Q: What does B2GP-PLYP-D3(BJ)//ωB97X-D3(BJ) give for the gas-phase ion-pair formation e⁻ + MoCl4(NCMe)2 → MoCl3(NCMe)2⁺ + Cl⁻ + e⁻ (NCMe: acetonitrile) (remark: not checked against measurements)?
A: The thermochemical threshold energy at 0 K is 5.37 eV.

Q: What does ωB97M-V//ωB97X-D3(BJ) give for the gas-phase dissociative ionization e⁻ + SnH3(vinyl) → SnH2(vinyl) + H⁺ + 2 e⁻ (remark: not checked against measurements)?
A: The thermochemical threshold energy at 0 K is 16.64 eV.

Q: What does ωB97M-V//ωB97X-D3(BJ) give for the gas-phase dissociative ionization e⁻ + MgCl(OiPr) → MgCl + OiPr⁺ (rearranged) + 2 e⁻ (remark: not checked against measurements)?
A: The thermochemical threshold energy at 0 K is 9.68 eV.

Task: estimate the PBE0-D3(BJ)//ωB97X-D3(BJ) result for the gas-phase dissociative electron attachment e⁻ + InEt2 → InEt⁻ + C2H5 (remark: not checked against measurements).
Answer: thermochemical threshold energy at 0 K 0.64 eV

Task: estimate the r²SCAN-D4//ωB97X-D3(BJ) result for ion-pair production in the gas phase (e + SiH2(PH3) → SiH(PH3)⁺ + H⁻ + e) (remark: not checked against measurements).
Answer: thermochemical threshold energy at 0 K 9.57 eV

Q: What does r²SCAN-D4//ωB97X-D3(BJ) give for the gas-phase dissociative ionization e⁻ + RuMeF3 → RuMeF2 + F⁺ + 2 e⁻ (remark: not checked against measurements; a ground state's spin is unsure)?
A: The thermochemical threshold energy at 0 K is 21.08 eV.

Task: estimate the ωB97M-V//ωB97X-D3(BJ) result for the gas-phase dissociative ionization e⁻ + SiMe3I → SiMe3 + I⁺ + 2 e⁻ (remark: not checked against measurements).
Answer: thermochemical threshold energy at 0 K 13.86 eV

Q: What does r²SCAN-D4//ωB97X-D3(BJ) give for the gas-phase dissociative electron attachment e⁻ + CoH(chd) → Co(chd) + H⁻ (chd: 1,3-cyclohexadiene) (remark: not checked against measurements; a ground state's spin is unsure)?
A: The thermochemical threshold energy at 0 K is 2.44 eV.

Task: estimate the r²SCAN-D4//ωB97X-D3(BJ) result for the gas-phase dissociative ionization e⁻ + Ge(O)Me2 → GeMe2⁺ + O + 2 e⁻ (remark: not checked against measurements).
Answer: thermochemical threshold energy at 0 K 12.65 eV

Task: estimate the B2GP-PLYP-D3(BJ)//ωB97X-D3(BJ) result for dissociative ionization of gas-phase Rh(O)H by electron impact to give RhO⁺ + H + 2e⁻ (remark: not checked against measurements).
Answer: thermochemical threshold energy at 0 K 11.16 eV

Q: What does CCSD(T)//ωB97X-D3(BJ) give for the gas-phase dissociative electron attachment e⁻ + Ta(NMe2) → Ta⁻ + NMe2 (remark: not checked against measurements; an atom's spin-orbit lowering may be too small)?
A: The thermochemical threshold energy at 0 K is 3.58 eV.

Task: estimate the CCSD(T)//ωB97X-D3(BJ) result for the gas-phase ion-pair formation e⁻ + NEtMe2 → NMe2⁻ + C2H5⁺ + e⁻ (parent molecule: ethyldimethylamine) (remark: not checked against measurements).
Answer: thermochemical threshold energy at 0 K 10.89 eV

Q: What does B2GP-PLYP-D3(BJ)//ωB97X-D3(BJ) give for the dissociation of an isolated SbCl2(NCO) molecule into SbCl(NCO) and Cl⁻ upon capture of a free electron (remark: not checked against measurements)?
A: The thermochemical threshold energy at 0 K is -0.16 eV.

Q: What does r²SCAN-D4//ωB97X-D3(BJ) give for the reaction CHF=CF(g) + e⁻ → CHFC(g) + F⁻(g) (parent molecule: 1,2-difluorovinyl radical) (remark: not checked against measurements)?
A: The thermochemical threshold energy at 0 K is 1.50 eV.

Task: estimate the r²SCAN-D4//ωB97X-D3(BJ) result for the gas-phase dissociative ionization e⁻ + MgEtCl → MgCl⁺ + C2H5 + 2 e⁻ (remark: not checked against measurements).
Answer: thermochemical threshold energy at 0 K 9.89 eV

Q: What does ωB97M-V//ωB97X-D3(BJ) give for dissociative ionization of gas-phase WSCl4 by electron impact to give WSCl3⁺ + Cl + 2e⁻ (remark: not checked against measurements)?
A: The thermochemical threshold energy at 0 K is 10.58 eV.